Calculated properties

DFT-LDA run on Lu/Ta co-substituted Pca2₁ Hf0.5Zr0.5O2 (Lu on 12.5% of cation sites, Ta on 12.5% of cation sites), no applied stress, one quasirandom Hf12Zr12Lu4Ta4O64 supercell, single-domain homogeneous reversal, Pbcm-mediated, O crossing from one side of the cation planes to the other (remark: the same calculation in r2SCAN+rVV10 missed its lab check; real films switch at far lower fields) finished: intrinsic coercive field from the maximum slope of the switching path, forward = 17.3 MV/cm, intrinsic Ec from the steepest slope of the path (backward) = 18.3 MV/cm
r2SCAN+SOC run on BaAu2In2 [Pnma], structure optimized with r2SCAN, axes chosen so that c > a > b finished: Sharvin conductance per unit area through the (001) plane = 0.243 ×10¹⁵ S/m², Sharvin conductance per unit area through the (100) plane = 0.271 ×10¹⁵ S/m², Sharvin conductance per unit area through the (010) plane = 0.450 ×10¹⁵ S/m², Sharvin conductance per unit area through the (110) plane = 0.424 ×10¹⁵ S/m², Sharvin conductance per unit area through the (101) plane = 0.271 ×10¹⁵ S/m², Sharvin conductance per unit area through the (011) plane = 0.433 ×10¹⁵ S/m²
r2SCAN meta-GGA run on amorphous indium-gallium oxide (2:1 In:Ga), Ga atom (with a share of the trapped electrons; neighbours O at 1.86, 1.91 and 1.96 Å; nearest metal In at 3.05 Å; 1.78 Å from the defect) at an O vacancy (charge 0; the missing O was bonded to 1 In and 2 Ga; nearest metals In at 1.7 Å, Ga at 1.8 Å, Ga at 2.5 Å, Ga at 3.3 Å and In at 3.4 Å) (remark: not checked against measurements; a learned potential made the glass; includes a lasting rearrangement of the glass; with the core hole its sign may differ) finished: initial-state Ga 1s binding energy relative to the average for gallium in the defect-free film = 0.07 eV, initial-state chemical shift of the Ga 1s XPS binding energy from the same atom's defect-free value = 0.14 eV
DFT (PBEsol) run on 8-formula-unit SrTiO3 perovskite supercell with 6 Ba substituted for Sr, one quasi-random cell, stress-free, space group Cm, pseudocubic axes a ≤ b ≤ c, single domain at 0 K and fixed strain (remark: the same calculation in r2SCAN+rVV10 missed its lab check; seems to include a switch that may be irreversible; the cell is polar, so this may be a frozen ferroelectric's response; omits the quantum motion that keeps real SrTiO3 non-polar) finished: relative permittivity εr in the a direction from the D–E chord between ±1 MV/cm = 275, change in a-axis polarization from 0 to 1 MV/cm for the field polarity with the smaller response = 5.70 μC cm⁻², a-axis stored energy density U at 1 MV/cm for the stiffer polarity = 2.62 J/cm³, field-induced polarization along a at 1 MV/cm (softer sense) = 42.80 μC cm⁻², stored energy density at 1 MV/cm along a (softer field polarity) = 3.64 J/cm³
HSE06 hybrid DFT run on c-silicon, substitutional manganese atom, overall spin moment 3 μB when the defect charge is 0, 4 μB when it is -1 (remark: may be a broken-symmetry spin state) finished: transition level ε(0/1-) measured from the VBM = 0.62 eV, transition level ε(0/1-) measured down from the CBM = 0.52 eV; vs measured: Si (Fd-3m): defect level below the conduction band = 0.43 eV (for Mn, acceptor, substitutional)
optB88-vdW//rev-vdW-DF2 run on detachment of CH2 from surface-bound W(CH2), with both CH2 and W staying adsorbed, on W(110) (remark: this method puts whole depositions too far uphill) finished: ΔrE for separately adsorbed species = -0.41 eV
r2SCAN+rVV10//rev-vdW-DF2 run on SiCl3OC(CH3)(CHC(CH3)(O)) adsorbed on Si-terminated NiSi2(111) (remark: the same calculation in rev-vdW-DF2 missed its lab check; a lower, chelated state may have been missed) finished: adsorption energy E_ads (negative = bound) = -1.86 eV, formation energy, gas references CH4, H2O, SiH4, HCl and H2 = 1.17 eV
LAK on r2SCAN geometries run on amorphous InGaZnO_x (In/Ga/Zn molar ratio 1/3/2), O atom (bonded to 3 In and 1 Ga at 1.86 to 2.26 Å), quenched sample no. 1, free of defects (remark: such values missed their lab check; a learned potential made the glass) finished: ¹⁷O QCC (C_Q) = -2.78 MHz